Computed values

Task: estimate the ωB97M(2)//PBE0-D3(BJ) result for the gas-phase reaction B(vinyl)Cl2 → BHCl2 + C2H2 (remark: not checked against measurements).
Answer: heat of reaction at 298 K (ΔH, negative if exothermic) 200.6 kJ mol⁻¹

Q: What does HSE06 on r2SCAN+rVV10 geometries give for tetragonal HfO$_2$:Sc,Ta (P42/nmc, 3.12% Sc and 3.12% Ta relative to all cations) (unstressed, disorder represented by a single Hf$_{30}$ScTaO$_{64}$ quasirandom cell) (remark: the same calculation in r2SCAN+rVV10 missed its lab check)?
A: The energy difference from the polar Pca2_1 phase, E − E(Pca2_1) is 73.8 meV per formula unit.

Q: What does HSE give for AlN (wurtzite), Sc content 41.7% of cation sites (fully relaxed, single Al$_{28}$Sc$_{20}$N$_{48}$ SQS, single domain) (remark: uncertain, as one strain is very soft)?
A: The d31 piezoelectric coefficient is -14.0 pm/V and the d15 piezoelectric coefficient is -1.9 pm/V.

Task: estimate the r2SCAN-D4/SMD//B3LYP-D4 result for aqueous-phase scission of the vanadium–oxygen bond in VO(OH)$_2$-OVO(OH)$_2$ (a molecular model for V$_2$O$_5$) by the F⁻ ion (3 added explicit waters, c(etchant) = 1 mol/L, via initial addition of the new group to the metal) (remark: this method missed its lab check; the change with temperature is unreliable; the metal has fewer neighbors than in many solids, so may react far more easily than its film; the metal may hold too few waters; ωB97M-V's barriers on metals are below measured ones; forms with a further bridge, which can be much lower, were left out).
Answer: log10 of the per-bond transition state theory rate in s⁻¹ at 80 °C in 1 M etchant 6.0